Relaxed structures from a DFT study of CH3O adsorbed on Al-terminated Ni2Al3(10-11)

They can include metastable forms and reference structures, such as a clean host or a free molecule. Learned potentials proposed many of the starting structures, and made any amorphous part.

A slab (Al60CH3Ni30O), relaxed in rev-vdW-DF2 with the first 50 atoms held:
95
Lattice="11.7163 0 0 -5.5533 10.3166 0 0 0 25" pbc="T T F"
Al 5.361 1.13 6
Al 1.908 3.193 6
Al -1.546 5.256 6
Al 6.716 7.32 6
Al 3.262 9.383 6
Al 2.685 0.572 6.107
Al 8.154 1.882 6.054
Al -0.769 2.635 6.107
Al 4.7 3.946 6.054
Al 7.493 4.698 6.107
Al 1.246 6.009 6.054
Al 4.039 6.762 6.107
Al -2.208 8.072 6.054
Al 0.585 8.825 6.107
Al 6.055 10.136 6.054
Ni 9.837 0.777 7.418
Ni 6.383 2.841 7.418
Ni 2.929 4.904 7.418
Ni -0.524 6.967 7.418
Ni -3.978 9.031 7.418
Ni 7.162 0.221 7.528
Ni 3.708 2.284 7.528
Ni 0.254 4.348 7.528
Ni -3.2 6.411 7.528
Ni 5.063 8.474 7.528
Al 2.598 0.427 8.839
Al -0.856 2.49 8.839
Al 7.407 4.553 8.839
Al 3.953 6.617 8.839
Al 0.499 8.68 8.839
Al 5.391 1.179 8.892
Al 8.184 1.932 8.946
Al 1.937 3.243 8.892
Al 4.73 3.995 8.946
Al -1.517 5.306 8.892
Al 1.276 6.059 8.946
Al 6.746 7.369 8.892
Al -2.178 8.122 8.946
Al 3.292 9.433 8.892
Al 6.085 10.185 8.946
Ni 7.074 0.074 10.257
Ni 3.62 2.138 10.257
Ni 0.166 4.201 10.257
Ni -3.287 6.264 10.257
Ni 4.975 8.328 10.257
Ni 0.945 1.582 10.366
Ni 9.207 3.645 10.366
Ni 5.753 5.708 10.366
Ni 2.299 7.771 10.366
Ni -1.155 9.835 10.366
Al 8.122 1.803 11.638
Al 1.196 5.936 11.646
Al 6.011 10.062 11.635
Al 2.614 0.482 11.743
Al 5.439 1.224 11.73
Al -0.842 2.493 11.715
Al 4.639 3.856 11.656
Al 7.437 4.59 11.73
Al 3.952 6.631 11.707
Al 6.757 7.424 11.723
Al -2.268 7.968 11.679
Al 0.512 8.685 11.704
Al 1.945 3.285 11.788
Al -1.482 5.344 11.784
Al 3.318 9.471 11.782
Ni -1.258 9.684 13.11
Ni 6.424 2.919 13.237
Ni 9.095 3.467 13.229
Ni 5.657 5.535 13.164
Ni 2.181 7.566 13.242
Ni -3.923 9.088 13.169
Ni 9.899 0.868 13.291
Ni 0.843 1.361 13.292
Ni 2.975 4.98 13.293
Ni -0.505 7.089 13.336
Al 5.249 1.175 14.392
Al 7.945 1.565 14.391
Al -0.663 2.829 14.426
Al 0.991 5.607 14.38
Al 4.14 6.864 14.436
Al 6.837 7.241 14.39
Al 0.632 8.972 14.419
Al 5.884 9.756 14.369
Al 2.032 3.064 14.491
Al 4.61 3.777 14.478
Al 7.46 4.669 14.532
Al -1.713 5.367 14.483
Al 3.252 9.363 14.493
Al 2.671 0.418 14.648
Al -2.303 8.061 14.642
O -2.626 9.38 16.009
H -0.875 9.801 17.088
C -1.936 9.539 17.257
H 3.141 0.025 17.838
H -1.992 8.597 17.824

A slab (Al60CH3Ni30O), relaxed in rev-vdW-DF2 with the first 50 atoms held:
95
Lattice="11.7163 0 0 -5.5533 10.3166 0 0 0 25" pbc="T T F"
Al 5.361 1.13 6
Al 1.908 3.193 6
Al -1.546 5.256 6
Al 6.716 7.32 6
Al 3.262 9.383 6
Al 2.685 0.572 6.107
Al 8.154 1.882 6.054
Al -0.769 2.635 6.107
Al 4.7 3.946 6.054
Al 7.493 4.698 6.107
Al 1.246 6.009 6.054
Al 4.039 6.762 6.107
Al -2.208 8.072 6.054
Al 0.585 8.825 6.107
Al 6.055 10.136 6.054
Ni 9.837 0.777 7.418
Ni 6.383 2.841 7.418
Ni 2.929 4.904 7.418
Ni -0.524 6.967 7.418
Ni -3.978 9.031 7.418
Ni 7.162 0.221 7.528
Ni 3.708 2.284 7.528
Ni 0.254 4.348 7.528
Ni -3.2 6.411 7.528
Ni 5.063 8.474 7.528
Al 2.598 0.427 8.839
Al -0.856 2.49 8.839
Al 7.407 4.553 8.839
Al 3.953 6.617 8.839
Al 0.499 8.68 8.839
Al 5.391 1.179 8.892
Al 8.184 1.932 8.946
Al 1.937 3.243 8.892
Al 4.73 3.995 8.946
Al -1.517 5.306 8.892
Al 1.276 6.059 8.946
Al 6.746 7.369 8.892
Al -2.178 8.122 8.946
Al 3.292 9.433 8.892
Al 6.085 10.185 8.946
Ni 7.074 0.074 10.257
Ni 3.62 2.138 10.257
Ni 0.166 4.201 10.257
Ni -3.287 6.264 10.257
Ni 4.975 8.328 10.257
Ni 0.945 1.582 10.366
Ni 9.207 3.645 10.366
Ni 5.753 5.708 10.366
Ni 2.299 7.771 10.366
Ni -1.155 9.835 10.366
Al 8.11 1.809 11.635
Al 4.668 3.866 11.638
Al -2.258 7.999 11.645
Al 2.611 0.431 11.704
Al -0.84 2.545 11.742
Al 1.985 3.287 11.73
Al 7.42 4.557 11.714
Al 1.185 5.919 11.655
Al 3.982 6.653 11.73
Al 0.498 8.694 11.707
Al 3.303 9.487 11.723
Al 5.995 10.031 11.679
Al 5.418 1.218 11.783
Al -1.509 5.348 11.788
Al 6.78 7.407 11.784
Ni 0.841 1.431 13.109
Ni 9.893 0.835 13.17
Ni 2.969 4.982 13.237
Ni 5.641 5.53 13.229
Ni 2.203 7.598 13.164
Ni -1.274 9.629 13.242
Ni 6.446 2.932 13.292
Ni 9.105 3.425 13.291
Ni -0.479 7.043 13.294
Ni -3.959 9.153 13.337
Al 2.732 0.72 14.419
Al 7.983 1.502 14.368
Al 1.794 3.238 14.392
Al 4.49 3.627 14.391
Al 7.601 4.896 14.424
Al -2.465 7.667 14.379
Al 0.687 8.928 14.436
Al 3.385 9.303 14.389
Al 5.352 1.109 14.494
Al -1.421 5.127 14.491
Al 1.155 5.839 14.478
Al 4.005 6.73 14.533
Al 6.546 7.432 14.483
Al -0.783 2.481 14.648
Al 5.959 10.125 14.642
O -0.531 1.127 16.009
H 1.217 1.546 17.095
C 0.154 1.289 17.26
H 0.092 0.35 17.83
H -0.322 2.096 17.835

A slab (Al60CH3Ni30O), relaxed in rev-vdW-DF2 with the first 50 atoms held:
95
Lattice="11.7163 0 0 -5.5533 10.3166 0 0 0 25" pbc="T T F"
Al 5.361 1.13 6
Al 1.908 3.193 6
Al -1.546 5.256 6
Al 6.716 7.32 6
Al 3.262 9.383 6
Al 2.685 0.572 6.107
Al 8.154 1.882 6.054
Al -0.769 2.635 6.107
Al 4.7 3.946 6.054
Al 7.493 4.698 6.107
Al 1.246 6.009 6.054
Al 4.039 6.762 6.107
Al -2.208 8.072 6.054
Al 0.585 8.825 6.107
Al 6.055 10.136 6.054
Ni 9.837 0.777 7.418
Ni 6.383 2.841 7.418
Ni 2.929 4.904 7.418
Ni -0.524 6.967 7.418
Ni -3.978 9.031 7.418
Ni 7.162 0.221 7.528
Ni 3.708 2.284 7.528
Ni 0.254 4.348 7.528
Ni -3.2 6.411 7.528
Ni 5.063 8.474 7.528
Al 2.598 0.427 8.839
Al -0.856 2.49 8.839
Al 7.407 4.553 8.839
Al 3.953 6.617 8.839
Al 0.499 8.68 8.839
Al 5.391 1.179 8.892
Al 8.184 1.932 8.946
Al 1.937 3.243 8.892
Al 4.73 3.995 8.946
Al -1.517 5.306 8.892
Al 1.276 6.059 8.946
Al 6.746 7.369 8.892
Al -2.178 8.122 8.946
Al 3.292 9.433 8.892
Al 6.085 10.185 8.946
Ni 7.074 0.074 10.257
Ni 3.62 2.138 10.257
Ni 0.166 4.201 10.257
Ni -3.287 6.264 10.257
Ni 4.975 8.328 10.257
Ni 0.945 1.582 10.366
Ni 9.207 3.645 10.366
Ni 5.753 5.708 10.366
Ni 2.299 7.771 10.366
Ni -1.155 9.835 10.366
Al 8.11 1.809 11.635
Al 4.668 3.866 11.638
Al -2.258 7.999 11.645
Al 2.611 0.431 11.704
Al -0.84 2.545 11.742
Al 1.985 3.287 11.73
Al 7.42 4.557 11.714
Al 1.185 5.919 11.655
Al 3.982 6.653 11.73
Al 0.498 8.694 11.707
Al 3.303 9.487 11.723
Al 5.995 10.031 11.679
Al 5.418 1.218 11.783
Al -1.509 5.348 11.788
Al 6.78 7.407 11.784
Ni 0.841 1.431 13.11
Ni 9.893 0.835 13.169
Ni 2.969 4.982 13.237
Ni 5.641 5.53 13.229
Ni 2.203 7.598 13.164
Ni -1.274 9.629 13.242
Ni 6.446 2.932 13.292
Ni 9.105 3.424 13.29
Ni -0.479 7.043 13.293
Ni -3.959 9.153 13.338
Al 2.732 0.72 14.419
Al 7.983 1.502 14.368
Al 1.795 3.238 14.392
Al 4.49 3.628 14.391
Al 7.601 4.896 14.424
Al -2.465 7.667 14.379
Al 0.686 8.928 14.436
Al 3.385 9.303 14.389
Al 5.352 1.109 14.494
Al -1.422 5.127 14.491
Al 1.155 5.839 14.478
Al 4.004 6.73 14.533
Al 6.546 7.432 14.483
Al -0.783 2.481 14.646
Al 5.958 10.125 14.643
O -0.533 1.129 16.008
H 1.214 1.548 17.094
C 0.15 1.295 17.26
H 0.083 0.359 17.834
H -0.322 2.108 17.831

A slab (Al60CH3Ni30O), relaxed in rev-vdW-DF2 with the first 50 atoms held:
95
Lattice="11.7163 0 0 -5.5533 10.3166 0 0 0 25" pbc="T T F"
Al 5.361 1.13 6
Al 1.908 3.193 6
Al -1.546 5.256 6
Al 6.716 7.32 6
Al 3.262 9.383 6
Al 2.685 0.572 6.107
Al 8.154 1.882 6.054
Al -0.769 2.635 6.107
Al 4.7 3.946 6.054
Al 7.493 4.698 6.107
Al 1.246 6.009 6.054
Al 4.039 6.762 6.107
Al -2.208 8.072 6.054
Al 0.585 8.825 6.107
Al 6.055 10.136 6.054
Ni 9.837 0.777 7.418
Ni 6.383 2.841 7.418
Ni 2.929 4.904 7.418
Ni -0.524 6.967 7.418
Ni -3.978 9.031 7.418
Ni 7.162 0.221 7.528
Ni 3.708 2.284 7.528
Ni 0.254 4.348 7.528
Ni -3.2 6.411 7.528
Ni 5.063 8.474 7.528
Al 2.598 0.427 8.839
Al -0.856 2.49 8.839
Al 7.407 4.553 8.839
Al 3.953 6.617 8.839
Al 0.499 8.68 8.839
Al 5.391 1.179 8.892
Al 8.184 1.932 8.946
Al 1.937 3.243 8.892
Al 4.73 3.995 8.946
Al -1.517 5.306 8.892
Al 1.276 6.059 8.946
Al 6.746 7.369 8.892
Al -2.178 8.122 8.946
Al 3.292 9.433 8.892
Al 6.085 10.185 8.946
Ni 7.074 0.074 10.257
Ni 3.62 2.138 10.257
Ni 0.166 4.201 10.257
Ni -3.287 6.264 10.257
Ni 4.975 8.328 10.257
Ni 0.945 1.582 10.366
Ni 9.207 3.645 10.366
Ni 5.753 5.708 10.366
Ni 2.299 7.771 10.366
Ni -1.155 9.835 10.366
Al 1.191 5.916 11.63
Al -2.253 7.987 11.621
Al 6.006 10.051 11.641
Al 2.617 0.459 11.695
Al 8.108 1.788 11.657
Al -0.849 2.509 11.725
Al 4.651 3.867 11.652
Al 7.408 4.573 11.723
Al 3.978 6.644 11.727
Al 0.504 8.701 11.694
Al 5.417 1.224 11.769
Al 1.961 3.28 11.769
Al -1.502 5.338 11.764
Al 6.783 7.408 11.756
Al 3.32 9.461 11.797
Ni 2.19 7.594 13.132
Ni 0.835 1.399 13.194
Ni 9.085 3.457 13.21
Ni -0.497 7.037 13.238
Ni -3.892 9.128 13.2
Ni -1.262 9.646 13.183
Ni 9.881 0.83 13.308
Ni 6.434 2.915 13.288
Ni 2.968 4.981 13.279
Ni 5.617 5.527 13.272
Al 2.734 0.647 14.445
Al 8.001 1.603 14.45
Al 4.512 3.631 14.425
Al 1.081 5.775 14.406
Al 6.682 7.347 14.445
Al -2.398 7.775 14.385
Al 0.602 8.843 14.439
Al 5.937 9.857 14.405
Al 5.364 1.08 14.476
Al -0.748 2.671 14.486
Al 1.861 3.184 14.469
Al 7.537 4.789 14.482
Al -1.545 5.221 14.469
Al 3.991 6.776 14.526
Al 3.205 9.332 14.566
O 3.55 7.964 15.924
H 5.231 8.452 17.079
C 4.179 8.136 17.203
H 4.149 7.184 17.753
H 3.63 8.903 17.767
